DFT results

When Ga₃InP₄ in P-4m2 is calculated with r²SCAN, the volume is 21.5 Å³ per atom. We ran MACE-MPA-0 (machine-learned potential) on O₁₂OsY₆ in R-3 and found that its elastic constant C44 is 69.72 GPa, its Poisson's ratio (Hill average) is 0.304, its longitudinal speed of sound in a polycrystal is 6.197 km/s, its transverse speed of sound in a polycrystal is 3.290 km/s and its elastic Debye temperature is 455.5 K. When Ga₅LuNi in P4/mmm (+4.5% biaxial strain in (001), no Poisson relaxation) is calculated with HSE06, the density of states within about 0.2 eV of the Fermi level is 0.352 states/eV per atom, the energy relative to the unstrained cell is 39.39 meV/atom and the mean in-plane stress, positive in tension is 7.378 GPa. When Ga2TaPO8 in Cmmm (at 6 GPa) is calculated with PBEsol, the volume is 9.5 Å³ per atom. When LaLuS₃ in Pnma is calculated with HSE06, the theoretical smallest direct gap is 3.493 eV. When CuAu-type IrNb ([001] axis strained uniaxially by +2%) is calculated with HSE06, the theoretical band gap is 0.00 eV. Experimentally, unstrained IrNb (phase not stated) has a band gap of 0 eV (a metal, no gap). We ran HSE06+D3(BJ) on C₅H₁₆N₂O₁₀P₂ in P-1 (remark: doubtful) and found that its hole mass (harmonic mean over directions) is 6.529 m_e. When Cu₆IrNi in P4/mmm is calculated with HSEsol, the theoretical band gap is 0.00 eV. We ran LDA on Ca3SnO5 in I4/mcm and found that its mean electron mass is 0.39 electron masses. When NiZn₇ in Fm-3m is calculated with BEEF-vdW, the density of states within about 0.2 eV of the Fermi level is 0.328 states/eV per atom. When BiCd₂PRb₂ in P4mm is calculated with MVS (remark: doubtful), the hole mass (harmonic mean over directions) is 0.424 m_e. When Cr₃MnSe₈ in R-3m is calculated with r2SCAN+rVV10, the volume is 21.0 Å³ per atom.